With r2SCAN ΔSCF on r2SCAN+rVV10 geometries, we obtain for a C atom (in C2H6Al; bonded to 3 H and Al; one of 2 alike) of the adsorbed product of the step O-H* + AlMe3 → O-AlMe2* + CH4 on dried amorphous SiO2, with strained, exposed Si and 1.4 free OH per nm² (coverage 0.69 per nm²) (remark: its lab check passed, but had no case like this; one small patch, and a learned potential made the glass; the surface is metastable, as it has a lower form; the product may have lower forms) a core-level C 1s binding energy (from the vacuum level of the adsorbate-free surface, calibrated to one measured line) of 288.67 eV. With r2SCAN, we obtain for a N dopant on an O site (N_O) in rhombohedral AlLaO3 [R-3c] (spin state with total moment 2 μB for defect charge +1 and 1 μB for defect charge 0) (remark: one charge is never the lowest (negative U); the spin is unsure; the carrier changes its orbital on the way; from an extrapolated curve; such barriers missed their lab check, and real ones can be far lower) a classical capture barrier from the configuration-coordinate curves (electron capture at charge +1) of 2.18 eV. With r2SCAN-D4//ωB97X-D3(BJ), we obtain for the gas-phase dissociation Pt(OH)(acac) → Pt(OH) + acac (acac: acetylacetonato) (remark: not checked against measurements) a bond dissociation energy at 0 K of 3.58 eV. Calculations on a B dopant on a Se site (B_Se) in ZnSe (charge state -1, 2 unpaired electrons, free-carrier scattering neglected, defect concentration 1 × 10²⁰ cm⁻³, T = 300 K, RTA) with PBEsol (partly with r2SCAN force constants) + T-matrix and Boltzmann transport (remark: the same calculation in r2SCAN missed its lab check on dopants that give free carriers; the defect's scattering is probably a little low; leaves out scattering by the defect's spin or reorientation; from a small supercell, whose images affect the defect strongly) yield a phonon frequency (below which 50% of the heat is carried) of 1.1 THz and a phonon mean free path (below which 50% of the heat is carried) of 180 nm. With LDA, we obtain for monoclinic (P21/c) Hf0.5Zr0.5O2 with Y on 3.12% of the cation sites and P on 3.12% of the cation sites (stress-free, one quasi-random Hf15Zr15YPO64 cell) a mean static permittivity (at fixed strain) of 18.4, a lowest principal static permittivity (at fixed strain) of 15.5, a middle principal static permittivity (at fixed strain) of 19.2 and a highest principal static permittivity (at fixed strain) of 20.6. With r2SCAN molecular dynamics, we obtain for the recoil ejection of Cl from the surface of clean Al(111) + 1.2 Cl/nm² (topmost Cl, bonded to 1 surface Al atom, initial velocity along the outward normal, 0.83 nm² supercell, T = 0 K) (remark: not checked against measurements) an outward kinetic energy left to the Cl once it has escaped (estimated after a recoil of 5.257 eV) of 1.04 eV. Calculations on an O atom (bonded to 1 Ga and 2 Zn; to 1 Ga and 3 Zn without the defect; 2.78 Å from the defect) at interstitial H (charge -1; as H on metal; nearest metals Zn at 1.6 Å, Ga at 1.7 Å, Ga at 3.1 Å, Zn at 3.2 Å and Zn at 3.4 Å) in amorphous oxide of Ga and Zn in the atomic ratio 1:5 with HSE06 on r2SCAN geometries (remark: such values missed their lab check; a learned potential made the glass; usually not the lowest form at this charge) yield a quadrupole coupling C_Q of ¹⁷O of 4.44 MHz. With r2SCAN with semicore states, we obtain for an O atom (bonded to 2 In and 1 Zn at 2.02 to 2.20 Å) in amorphous oxide of In and Zn in the atomic ratio 1:2 (quenched, defect-free, sample ID 7) (remark: such values missed their lab check; a learned potential made the glass) a quadrupole coupling C_Q of ¹⁷O of 3.34 MHz. Calculations on an O atom (bonded to 4 In; 2.28 Å from the defect) at an O vacancy (charge +2; the missing O was bonded to 4 In; nearest metals In at 2.1 Å, In at 2.2 Å, In at 2.4 Å, In at 2.6 Å and In at 3.5 Å) in amorphous oxide of In and Ga in the atomic ratio 3:1 with HSE06 on r2SCAN geometries (remark: such values missed their lab check; a learned potential made the glass; the structure isn't a minimum in HSE06) yield a quadrupole coupling C_Q of ¹⁷O of 3.33 MHz. Calculations on an N atom (bonded to 2 C and Hf, and to Mg of the surface; one of 3 alike) of intact adsorbed Hf(NEtMe)4 on MgO(100) (clean surface) (θ = 0.71 nm⁻²) with PBEsol ΔSCF on r2SCAN+rVV10 geometries (remark: its lab check passed, but had no case like this) yield a core-level N 1s binding energy (from the vacuum level of the adsorbate-free surface, calibrated to one measured line) of 402.46 eV. Calculations on the etch step (*Si)SiF3 + Cl(g) → *Si• + SiClF3(g) (Cl• breaking the last Si-Si back bond; once the site has reacted with 2 F2) on mono-F-terminated Si(111), one F per top-layer Si (1.15 nm² slab cell) with transition-state theory on HSE06-D3(BJ)//r2SCAN+rVV10 with a CCSD(T) cluster correction (remark: this method missed its lab check on barriers; an adsorbed atom starts beneath the surface; its electronic state is in doubt; semilocal DFT tends to lower or remove radicals' barriers; without the halogen atom's spin-orbit coupling) yield a log10 of the rate of crossing the barrier in s⁻¹ (from the gas at 1 Torr, per free site, 25 °C) of -2.1, a log10 of the rate of crossing the barrier in s⁻¹ (from the gas at 1 Torr, per free site, 250 °C) of 0.7 and a log10 of the rate of crossing the barrier in s⁻¹ (from the gas at 1 Torr, per free site, 600 °C) of 2.2. With r2SCAN on HSE06 geometries, we obtain for a Sn dopant on a Hf site neighboring a Sn dopant on a Hf site (Sn_Hf–Sn_Hf) in monoclinic HfO2 [P2_1/c] (charge +1, spin 1/2, about C1 symmetry, nucleus: Sn with 6 O at 2.03 to 2.20 Å, part of the defect, 3.88 Å from the atom with the most spin) (remark: the isotropic part lacks core polarization) an isotropic ¹¹⁹Sn hyperfine coupling a of 33.4 MHz and an axial ¹¹⁹Sn hyperfine coupling b (A∥ = a + 2b) of 0.68 MHz. Calculations on Zn-substituted AlSb (F-43m, 1.56% Zn occupancy on the Al site, 2.7×10²⁰ cm⁻³) (r2SCAN+rVV10 cell dimensions of the dopant-free crystal, periodic dopants in the neutral charge state, local point group -43m) with r2SCAN (remark: not checked against measurements) yield a mean nearest-neighbor distance of Zn of 2.625 Å, a displacement of Zn from the lattice site of 0.00 Å and a mean nearest-neighbor distance of the replaced atom in the undoped host of 2.667 Å. Calculations on an O vacancy near the interface of orthorhombic HfO2(100) on amorphous SiO2 (1.9 Å into the amorphous SiO2 from interface 1, total charge +1, reaction: Si-H-Si → Si-Si + H on a nearby anion) with HSE06 + transition-state theory with a kT/h prefactor (remark: one path at one site in one model; not checked against measurements) yield a log10 of the zero-point-corrected forward rate per second (at 125 °C) of -6.5, a log10 of the zero-point-corrected forward rate per second (at 400 °C) of 1.7, a log10 of the zero-point-corrected reverse rate per second (at 125 °C) of -30.0 and a log10 of the zero-point-corrected reverse rate per second (at 400 °C) of -12.3. Calculations on an O atom (bonded to 4 In; 3.22 Å from the defect) at an O vacancy with one H 2.6 Å away (charge -1; as H on metal; the missing O was bonded to 1 In, 1 Ga and 2 Zn; the metals nearest to the vacant site are Ga at 1.6 Å, In at 1.7 Å, Zn at 2.2 Å, Zn at 2.3 Å and Zn at 3.6 Å) in amorphous oxide with a metal composition of In:Ga:Zn = 2:1:1 with r2SCAN (remark: such values missed their lab check; a learned potential made the glass; metals trap two of the electrons, and in HSE06 such forms are almost never as stable as charge +1) yield a quadrupole coupling C_Q of ¹⁷O of 1.97 MHz and a field-gradient asymmetry η of 0.89. Calculations on an O atom (bonded to 4 In; 3.94 Å from the defect) at interstitial H (charge +1; as a hydroxyl; nearest metals In at 2.5 Å, In at 2.6 Å, In at 2.7 Å, In at 2.8 Å and Zn at 2.9 Å) in amorphous oxide of In and Zn in the atomic ratio 5:1 with LAK on r2SCAN geometries (remark: such values missed their lab check; a learned potential made the glass) yield a quadrupole coupling C_Q of ¹⁷O of 2.31 MHz. With r2SCAN+rVV10, we obtain for polar o-HfO2 with 6.25% of the cations replaced by Lu and 1.56% of the O sites left vacant as compensation (film orientation (111), biaxial strain -2%, one Hf30Lu2O63 SQS, switching path: uniform, polar ↔ spacer layer swap) (remark: not checked against measurements) a switching barrier of 61.9 meV per formula unit, an energy of the reversed state relative to the start, with the dopants left in place of 15.2 meV per formula unit, a spontaneous polarization (half the charge switched along c) of 53.9 μC/cm² and a spontaneous polarization (normal to the film) of 32.1 μC/cm². With LAK on r2SCAN geometries, we obtain for an O atom (bonded to 1 In, 1 Ga and 1 Zn; 3.95 Å from the defect) at interstitial H (charge -1; as a hydroxyl; nearest metals Zn at 2.5 Å, Ga at 2.7 Å, Zn at 2.7 Å, In at 2.9 Å and In at 2.9 Å) in amorphous oxide with a metal composition of In:Ga:Zn = 2:1:3 (remark: such values missed their lab check; a learned potential made the glass; it may ionize in a larger cell; metals trap two of the electrons, and in HSE06 such forms are almost never as stable as charge +1; includes a lasting rearrangement of the glass) a quadrupole coupling C_Q of ¹⁷O of 3.77 MHz. Calculations on cubic BN (F-43m) with O/(O+N) = 1.56% (1.3×10²¹ cm⁻³) (periodically doped with neutral impurities, r2SCAN cell parameters from before doping, excluding SOC) with LAK on r2SCAN geometries (remark: not checked against measurements) yield a spectral weight kept by the unfolded band (at the Fermi surface) of 61 %, a share of the band on O (at the Fermi surface) of 7.0 % and a share of the band on the replaced atom before doping (at the Fermi surface) of 0.6 %. Calculations on the etch step (*N)SiF3 + HF(g) + NH3(g) → *NH + NH3(g) + SiF4(g) (HF breaking the last Si-N back bond, with NH3 as the proton's relay; once the site has reacted with 2 HF; the site also has a dative bond to *NH2) on β-Si3N4(10-10) with a mixed termination of 4.5 NH2 nm⁻² and 4.5 NH nm⁻² (A_cell = 1.32 nm²) with RPBE//r2SCAN+rVV10 (remark: not checked against measurements) yield a co-adsorption energy of both molecules before reaction (negative if bound) of -0.76 eV, a reaction energy (from the separated reactants to the separated products) of -1.07 eV, a reaction energy (from the separated reactants to the adsorbed products, before desorption) of -1.44 eV and a desorption energy of both gaseous products of 0.37 eV. With B3LYP-D4/C-PCM, we obtain for the transition state in the aqueous oxidation of the Ge-Ge bond of GeH2(GeH3)-GeH3 (a cluster model of germanium) by HO2⁻ (2 further explicit waters, etchant at 1 mol/L, one-step oxidation; at this point: 2 Ge-O bonds form, Ge-Ge breaks, O-O breaks and H transfer) a Ge-Ge distance (bond to the leaving group) of 2.578 Å, a magnitude of the imaginary frequency of 499 cm-1, a Ge-O distance (forming bond) of 2.122 Å and an angle between the forming bond and the bond to the leaving group of 58 degrees. With ωB97M-V/SMD//B3LYP-D4, we obtain for the second intermediate in the aqueous cleavage of the Si-N bond of Si(NHSiH3)F2-NHSiH3 (a cluster model of silicon nitride) by HO2⁻ (keeping its O-O bond) (3 further explicit waters, etchant at 1 mol/L, associative path; at this point: adduct) a Si-N Wiberg bond order (bond to the leaving group) of 0.46, an intrinsic atomic orbital charge on the central Si of 1.87 e, an intrinsic atomic orbital charge on the leaving N of -0.98 e and a Si-O Wiberg bond order (new bond) of 0.71. With HSE06, we obtain for HfO2:La,V (6.25 and 6.25 cat%, respectively) in the monoclinic P21/c phase (no applied stress, one SQS realization with cell contents Hf28La2V2O64) a mean static permittivity (at fixed strain) of 20.6, a lowest principal static permittivity (at fixed strain) of 15.5, a middle principal static permittivity (at fixed strain) of 21.5 and a highest principal static permittivity (at fixed strain) of 24.8. Calculations on the aqueous cleavage of the Ge-Ge bond of Ge(OH)-Ge at a corner of a ten-atom cage cut from germanium and capped with H, as on a (111) face (a cluster model of germanium) by HF (3 further explicit waters, etchant at 1 mol/L, associative path) with ωB97M-V/SMD//B3LYP-D4 (remark: this method missed its lab check; rough, as its top isn't a saddle; ωB97M-V's barriers for Ge and SiGe are far above those from measured etch rates) yield a gas-phase electronic part of the Gibbs energy barrier at 25 °C of 87.5 kJ/mol, a continuum solvation part of the Gibbs energy barrier at 25 °C of -9.6 kJ/mol, a zero-point part of the Gibbs energy barrier at 25 °C of 0.4 kJ/mol, a thermal enthalpy part of the Gibbs energy barrier at 25 °C of 1.9 kJ/mol and an entropic (-TΔS) part of the Gibbs energy barrier at 25 °C of 49.8 kJ/mol. With LAK ΔSCF on r2SCAN geometries, we obtain for an O atom (bonded to 1 Mg at 1.99 Å and 2 Zr at 2.00 to 2.05 Å; bonded to the added Mg; 4.2 Å into the monoclinic ZrO2(010) from the electrode's outer plane) at Mg on Zr's site (3.2 Å into the monoclinic ZrO2(010) from the electrode's outer plane) in a stack of m-ZrO2(010) with TiN(001) top and bottom electrodes and 5.5 additional O atoms per nm² (remark: atoms' shifts narrowly missed their lab check; one small model of the interface; includes a wider rearrangement of the stack; the shift's zero is unsure by a few tenths of an eV) a core-level O 1s binding-energy shift (relative to the mean line 3 to 5.5 Å from the metal in the monoclinic ZrO2(010) without the defect) of -0.63 eV. With PBEsol ΔSCF on r2SCAN+rVV10 geometries, we obtain for a surface Ga atom (bonded to 5 O, and to Cl of the adsorbate; 1.8 Å below the adsorbate-free surface's top heavy atom) beside the adsorbed product of the step O-H* + AlCl3 → O-AlCl2* + HCl on hydroxylated β-Ga2O3(010), with 5.8 terminal OH and 5.8 bridging OH per nm² (coverage 0.73 per nm²) (remark: its lab check passed, but had no case like this; its calibration, in a metal, may not carry over; the product may have lower forms) a core-level Ga 2p3/2 binding energy (from the vacuum level of the adsorbate-free surface, calibrated to one measured line) of 1122.30 eV. Calculations on layered hexagonal (held flat) GaN with Ca on 16.7% of the cation sites and Sn on 16.7% of the cation sites (stress-free, one quasi-random Ga32Ca8Sn8N48 cell) with r2SCAN+rVV10 yield an effective coordination number of Ga of 3.7, a mean bond length of Ga of 1.980 Å, an effective coordination number of Ca of 4.7, a mean bond length of Ca of 2.293 Å, an effective coordination number of Sn of 4.5 and a mean bond length of Sn of 2.113 Å. With r2SCAN, we obtain for yttrium interstitial in amorphous TiB2 (relaxation started from the biggest holes in the network, averaged over sites) (remark: a learned potential made the glass) a Bader charge of Y (at rest) of 1.57 e, a Bader volume of Y (at rest) of 13.4 Å³, a magnetic moment of Y (at rest) of 0 μB and a distance from Y to its nearest atom (at rest) of 2.44 Å. Calculations on a Sr dopant on a La site neighboring an O-site vacancy (Sr_La–V_O) in hexagonal La2O3 [P-3m1] (charge 0, spin 1/2, on the O site with 6 La at a mean 2.73 Å, about Cs symmetry, nucleus: La with 7 O at 2.36 to 2.72 Å, 6.18 Å from the atom with the most spin) with r2SCAN on HSE06 geometries (remark: the isotropic part lacks core polarization) yield an isotropic ¹³⁹La hyperfine coupling a of 11.3 MHz and an axial ¹³⁹La hyperfine coupling b (A∥ = a + 2b) of 0.19 MHz. With rev-vdW-DF2, we obtain for decomposition of adsorbed Hf(NH)I to adsorbed HfI and adsorbed NH on Hf/N-terminated HfN(100) (remark: this method puts whole depositions too far uphill) a reaction energy (each species adsorbed separately) of 2.39 eV. Calculations on SiH3CH3 adsorbed on Si-terminated IrSi(011) (b < a < c) precovered with 8.9 Cl nm⁻² (slab cell with a surface area of 1.57 nm²) with r2SCAN+rVV10//rev-vdW-DF2 (remark: the same calculation in rev-vdW-DF2 missed its lab check on clean surfaces; it may split as it lands) yield a change in adsorption energy from the clean surface (positive if weaker) of 0.23 eV. With r2SCAN+rVV10, we obtain for an antiparallel bilayer of CdI2-type ZnCl2 on GaS with its upper layer shifted 5/12 of the cell's long diagonal from AbbA AcB stacking (site letters ordered from the bottom, upper-case letters for anions, strained to a shared in-plane lattice, AbbA BaC configuration at 1/3) (remark: not checked against measurements) an energy relative to AbbA BaC stacking of 6.51 meV per unit cell, an interlayer spacing between the facing atomic planes of 3.211 Å and an electrostatic potential step (vacuum above minus below) of 67.8 mV.